amorphous Ga-Zn oxide (Ga:Zn = 1:1), O atom (bonded to 2 Ga and 1 Zn; 2.86 Å from the defect) at an O vacancy (charge 0; the missing O was bonded to 2 Ga and 1 Zn; nearest metals Ga at 1.4 Å, Zn at 1.8 Å, Ga at 2.0 Å, Zn at 3.1 Å and Zn at 3.2 Å); LAK on r²SCAN geometries (remark: such values missed their lab check; a learned potential made the glass); NQCC C_Q for ¹⁷O: 3.64 MHz
a-In-Zn-O (cation ratio In:Zn = 1:3), O atom (neighbours Zn at 1.89 Å (which has 3 O), Zn at 1.95 Å (4 O), Zn at 1.97 Å (5 O), In at 2.14 Å (5 O); 2.17 Å from the defect) at an O vacancy (charge 0; the missing O was bonded to 1 In and 3 Zn; nearest metals In at 1.7 Å, Zn at 1.8 Å, Zn at 2.1 Å, Zn at 2.5 Å and In at 3.3 Å); DFT (r2SCAN) (remark: such values missed their lab check; a learned potential made the glass; it may ionize in a larger cell); NQCC C_Q for ¹⁷O: -2.04 MHz; quadrupolar asymmetry: 0.45
amorphous InGaZnO_x (In/Ga/Zn molar ratio 2/3/1), O atom (bonded to 1 In and 2 Ga; 3.27 Å from the defect) at an O vacancy with one H 2.6 Å away (charge -1; as H on metal; the missing O was bonded to 3 In; the metals nearest to the vacant site are In at 1.5 Å, In at 2.0 Å, In at 2.3 Å, Ga at 3.1 Å and Zn at 3.2 Å); HSE06 on r²SCAN geometries (remark: such values missed their lab check; a learned potential made the glass; metals trap two of the electrons, and in HSE06 such forms are almost never as stable as charge +1); NQCC C_Q for ¹⁷O: 4.79 MHz
amorphous Ga-Zn oxide (Ga:Zn = 1:2), O atom (bonded to 3 Ga; 2.05 Å from the defect) at an O vacancy with one H 2.8 Å away (charge -1; as H on metal; the missing O was bonded to 3 Ga; the metals nearest to the vacant site are Ga at 1.5 Å, Ga at 1.6 Å, Ga at 2.5 Å, Zn at 3.3 Å and Zn at 3.7 Å); HSE06 on r²SCAN geometries (remark: such values missed their lab check; a learned potential made the glass; metals trap two of the electrons, and in HSE06 such forms are almost never as stable as charge +1); NQCC C_Q for ¹⁷O: 5.88 MHz
amorphous In-Ga-Zn oxide (In:Ga:Zn = 1:2:1), O atom (bonded to 1 In and 2 Ga; 3.02 Å from the defect) at an O vacancy holding one H (charge -1; as H on metal; the missing O was bonded to 2 Ga and 1 Zn; nearest metals Ga at 1.4 Å, Ga at 2.1 Å, Zn at 2.6 Å, Ga at 2.9 Å and Ga at 3.1 Å); DFT (r2SCAN) (remark: such values missed their lab check; a learned potential made the glass; it may ionize in a larger cell; metals trap two of the electrons, and in HSE06 such forms are almost never as stable as charge +1); NQCC C_Q for ¹⁷O: 3.84 MHz; quadrupolar asymmetry: 0.74
a-In-Ga-O (cation ratio In:Ga = 1:5), O atom (bonded to 1 In and 2 Ga; 2.41 Å from the defect) at an O vacancy with two H 4.2 and 7.2 Å away (charge +2; as one H on metal and a hydroxyl; the missing O was bonded to 3 Ga; the metals nearest to the vacant site are Ga at 1.9 Å, Ga at 2.2 Å, Ga at 2.3 Å, Ga at 3.0 Å and Ga at 3.0 Å); HSE06 on r²SCAN geometries (remark: such values missed their lab check; a learned potential made the glass); NQCC C_Q for ¹⁷O: 4.68 MHz
amorphous InGaZnO_x (In/Ga/Zn molar ratio 1/4/1), O atom (bonded to 1 Ga and 2 Zn at 1.82 to 2.03 Å), quenched, defect-free, sample ID 5; r²SCAN with semicore states (remark: such values missed their lab check; a learned potential made the glass); NQCC C_Q for ¹⁷O: 4.66 MHz
a-In2O3, O atom (bonded to 3 In at 2.10 to 2.12 Å), quenched, defect-free, sample ID 7; LAK on r²SCAN geometries (remark: such values missed their lab check; a learned potential made the glass); NQCC C_Q for ¹⁷O: 4.34 MHz
a-Ga-Zn-O (cation ratio Ga:Zn = 5:1), O atom (bonded to 2 Ga; 2.50 Å from the defect) at an O vacancy (charge +2; the missing O was bonded to 3 Ga; nearest metals Ga at 2.0 Å, Ga at 2.1 Å, Ga at 2.7 Å, Ga at 2.7 Å and Zn at 3.2 Å); LAK on r²SCAN geometries (remark: such values missed their lab check; a learned potential made the glass; the sign means little, as η is near 1); NQCC C_Q for ¹⁷O: -4.20 MHz
amorphous InGaZnO_x (In/Ga/Zn molar ratio 5/1/6), O atom (bonded to 2 In and 1 Zn; to 2 In and 2 Zn without the defect; 2.73 Å from the defect) at an O vacancy with one H 2.5 Å away (charge -1; as H on metal; the missing O was bonded to 2 In and 2 Zn; the metals nearest to the vacant site are In at 1.6 Å, In at 1.9 Å, In at 2.5 Å, Zn at 2.5 Å and Zn at 2.8 Å); HSE06 on r²SCAN geometries (remark: such values missed their lab check; a learned potential made the glass; it may ionize in a larger cell; metals trap two of the electrons, and in HSE06 such forms are almost never as stable as charge +1; includes a lasting rearrangement of the glass); NQCC C_Q for ¹⁷O: 2.70 MHz
amorphous In-Ga oxide (In:Ga = 2:1), O atom (of a hydroxyl; neighbours In at 2.15 Å (which has 5 O), In at 2.38 Å (4 O); H at 0.968 Å; 0.97 Å from the defect) at interstitial H (charge -1; as a hydroxyl; nearest metals In at 2.8 Å, In at 2.8 Å, In at 3.0 Å, In at 3.0 Å and In at 3.2 Å); LAK on r²SCAN geometries (remark: such values missed their lab check; a learned potential made the glass; metals trap two of the electrons, and in HSE06 such forms are almost never as stable as charge +1; includes a lasting rearrangement of the glass); NQCC C_Q for ¹⁷O: -6.64 MHz; quadrupolar asymmetry: 0.43
amorphous In-Zn oxide (In:Zn = 2:1), O atom (bonded to 3 In and 1 Zn; 3.00 Å from the defect) at interstitial H (charge +1; as a hydroxyl; nearest metals Zn at 2.4 Å, In at 2.6 Å, In at 2.8 Å, In at 2.8 Å and In at 3.4 Å); HSE06 on r²SCAN geometries (remark: such values missed their lab check; a learned potential made the glass; includes a lasting rearrangement of the glass); NQCC C_Q for ¹⁷O: -2.94 MHz
amorphous In-Ga-Zn oxide (In:Ga:Zn = 2:1:3), O atom (bonded to 2 In, 1 Ga and 1 Zn; 3.01 Å from the defect) at an O vacancy (charge 0; the missing O was bonded to 2 In and 1 Zn; nearest metals In at 2.0 Å, Zn at 2.3 Å, In at 2.6 Å, Zn at 2.6 Å and In at 3.0 Å); DFT (r2SCAN) (remark: such values missed their lab check; a learned potential made the glass; it may ionize in a larger cell); NQCC C_Q for ¹⁷O: 2.40 MHz; quadrupolar asymmetry: 0.45
amorphous InGaZnO4, O atom (bonded to 2 Ga and 1 Zn; 2.92 Å from the defect) at an O vacancy (charge +2; the missing O was bonded to 1 In, 1 Ga and 2 Zn; nearest metals Zn at 2.2 Å, Zn at 2.4 Å, Ga at 2.5 Å, In at 2.6 Å and Ga at 3.5 Å); LAK on r²SCAN geometries (remark: such values missed their lab check; a learned potential made the glass); NQCC C_Q for ¹⁷O: 5.34 MHz
a-In-Zn-O (cation ratio In:Zn = 1:2), O atom (bonded to 2 In and 2 Zn; 3.35 Å from the defect) at an O vacancy holding one H (charge +1; as H on metal; the missing O was bonded to 2 In and 2 Zn; nearest metals Zn at 1.9 Å, In at 2.0 Å, Zn at 2.3 Å, In at 2.4 Å and Zn at 3.3 Å); LAK on r²SCAN geometries (remark: such values missed their lab check; a learned potential made the glass); NQCC C_Q for ¹⁷O: -0.94 MHz
amorphous InGaZnO_x (In/Ga/Zn molar ratio 3/1/1), O atom (bonded to 1 In and 2 Ga; 2.83 Å from the defect) at an O vacancy (charge +2; the missing O was bonded to 3 In and 1 Zn; nearest metals Zn at 2.1 Å, In at 2.3 Å, In at 2.4 Å, In at 2.6 Å and Ga at 3.8 Å); LAK on r²SCAN geometries (remark: such values missed their lab check; a learned potential made the glass); NQCC C_Q for ¹⁷O: 3.35 MHz
a-In-Zn-O (cation ratio In:Zn = 1:1), O atom (bonded to 2 In and 2 Zn; 2.94 Å from the defect) at an O vacancy holding one H (charge +1; as H on metal; the missing O was bonded to 3 In; nearest metals In at 1.9 Å, In at 2.3 Å, In at 2.6 Å, Zn at 3.3 Å and Zn at 3.3 Å); LAK on r²SCAN geometries (remark: such values missed their lab check; a learned potential made the glass; includes a lasting rearrangement of the glass); NQCC C_Q for ¹⁷O: 1.86 MHz
amorphous InGaZnO_x (In/Ga/Zn molar ratio 3/1/2), O atom (bonded to 2 In and 2 Zn; 3.67 Å from the defect) at interstitial H (charge -1; as a hydroxyl; nearest metals Zn at 2.6 Å, In at 2.8 Å, Ga at 2.8 Å, In at 2.8 Å and Zn at 2.9 Å); DFT (r2SCAN) (remark: such values missed their lab check; a learned potential made the glass; it may ionize in a larger cell; metals trap two of the electrons, and in HSE06 such forms are almost never as stable as charge +1); NQCC C_Q for ¹⁷O: -1.46 MHz; quadrupolar asymmetry: 0.72
amorphous In-Ga-Zn oxide (In:Ga:Zn = 1:3:6), O atom (bonded to 4 Zn; 3.44 Å from the defect) at an O vacancy (charge 0; the missing O was bonded to 1 Ga and 3 Zn; nearest metals Ga at 1.6 Å, Zn at 1.7 Å, Zn at 1.8 Å, Zn at 2.7 Å and Zn at 3.0 Å); HSE06 on r²SCAN geometries (remark: such values missed their lab check; a learned potential made the glass); NQCC C_Q for ¹⁷O: -1.37 MHz
amorphous InGaZnO_x (In/Ga/Zn molar ratio 3/2/1), O atom (bonded to 3 In and 1 Ga; 2.86 Å from the defect) at an O vacancy holding two H (charge +2; as one H on metal and a hydroxyl; the missing O was bonded to 2 In and 1 Ga; nearest metals In at 2.0 Å, In at 2.1 Å, Ga at 2.8 Å, Ga at 3.0 Å and Ga at 3.4 Å); LAK on r²SCAN geometries (remark: such values missed their lab check; a learned potential made the glass); NQCC C_Q for ¹⁷O: 3.34 MHz
a-In-Zn-O (cation ratio In:Zn = 1:5), O atom (bonded to 2 In and 2 Zn; 3.66 Å from the defect) at interstitial H (charge -1; as a hydroxyl; nearest metals Zn at 2.3 Å, Zn at 2.3 Å, Zn at 2.6 Å, In at 2.6 Å and In at 2.6 Å); LAK on r²SCAN geometries (remark: such values missed their lab check; a learned potential made the glass; metals trap two of the electrons, and in HSE06 such forms are almost never as stable as charge +1; the sign means little, as η is near 1); NQCC C_Q for ¹⁷O: -3.23 MHz
a-In-Ga-O (cation ratio In:Ga = 1:2), O atom (bonded to 2 In and 2 Ga; to 2 In and 1 Ga without the defect; 2.48 Å from the defect) at an O vacancy holding one H (charge -1; as H on metal; the missing O was bonded to 3 Ga; nearest metals Ga at 1.9 Å, Ga at 2.1 Å, Ga at 2.4 Å, Ga at 2.7 Å and Ga at 3.4 Å); HSE06 on r²SCAN geometries (remark: such values missed their lab check; a learned potential made the glass; it may ionize in a larger cell; metals trap two of the electrons, and in HSE06 such forms are almost never as stable as charge +1); NQCC C_Q for ¹⁷O: -4.09 MHz
a-In-Ga-O (cation ratio In:Ga = 3:1), O atom (bonded to 2 In and 1 Ga; to 3 In and 1 Ga without the defect; 2.11 Å from the defect) at interstitial H (charge +1; as a hydroxyl; nearest metals Ga at 2.5 Å, In at 2.5 Å, In at 2.6 Å, In at 2.6 Å and In at 3.1 Å); DFT (r2SCAN) (remark: such values missed their lab check; a learned potential made the glass); NQCC C_Q for ¹⁷O: 3.63 MHz; quadrupolar asymmetry: 0.53
amorphous InGaZnO_x (In/Ga/Zn molar ratio 4/1/1), O atom (bonded to 4 In; 3.35 Å from the defect) at an O vacancy (charge 0; the missing O was bonded to 4 In; nearest metals In at 1.8 Å, In at 2.0 Å, In at 2.4 Å, In at 2.7 Å and In at 3.6 Å); LAK on r²SCAN geometries (remark: such values missed their lab check; a learned potential made the glass; it may ionize in a larger cell); NQCC C_Q for ¹⁷O: -2.49 MHz
amorphous InGaZnO_x (In/Ga/Zn molar ratio 1/3/2), O atom (bonded to 2 In and 2 Zn; to 2 In and 1 Ga without the defect; 3.05 Å from the defect) at interstitial H (charge -1; as a hydroxyl; nearest metals Ga at 2.3 Å, Zn at 2.4 Å, Zn at 2.7 Å, In at 2.8 Å and Ga at 2.8 Å); HSE06 on r²SCAN geometries (remark: such values missed their lab check; a learned potential made the glass; metals trap two of the electrons, and in HSE06 such forms are almost never as stable as charge +1; includes a lasting rearrangement of the glass; the sign means little, as η is near 1); NQCC C_Q for ¹⁷O: 3.89 MHz
a-In-Ga-O (cation ratio In:Ga = 1:1), O atom (bonded to 1 In and 2 Ga; 3.74 Å from the defect) at interstitial H (charge +1; as a hydroxyl; nearest metals In at 2.6 Å, In at 2.6 Å, In at 3.0 Å, In at 3.4 Å and In at 3.4 Å); LAK on r²SCAN geometries (remark: such values missed their lab check; a learned potential made the glass); NQCC C_Q for ¹⁷O: 4.72 MHz
amorphous InGaZnO_x (In/Ga/Zn molar ratio 2/1/2), O atom (bonded to 1 In and 2 Zn; 2.69 Å from the defect) at interstitial H (charge -1; as H on metal; nearest metals In at 1.8 Å, In at 2.0 Å, Zn at 2.4 Å, Zn at 2.7 Å and In at 3.2 Å); LAK on r²SCAN geometries (remark: such values missed their lab check; a learned potential made the glass; usually not the lowest form at this charge); NQCC C_Q for ¹⁷O: -3.11 MHz
a-Ga2O3, O atom (bonded to 3 Ga; to 4 Ga without the defect; 2.30 Å from the defect) at an O vacancy holding one H (charge +1; as H on metal; the missing O was bonded to 3 Ga; nearest metals Ga at 1.9 Å, Ga at 2.1 Å, Ga at 2.1 Å, Ga at 3.0 Å and Ga at 3.2 Å); LAK on r²SCAN geometries (remark: such values missed their lab check; a learned potential made the glass); NQCC C_Q for ¹⁷O: 4.10 MHz
a-In-Zn-O (cation ratio In:Zn = 5:1), O atom (bonded to 3 In; 3.37 Å from the defect) at an O vacancy (charge 0; the missing O was bonded to 3 In; nearest metals In at 1.5 Å, In at 1.9 Å, In at 2.7 Å, In at 2.8 Å and Zn at 2.9 Å); DFT (r2SCAN) (remark: such values missed their lab check; a learned potential made the glass); NQCC C_Q for ¹⁷O: 4.88 MHz; quadrupolar asymmetry: 0.42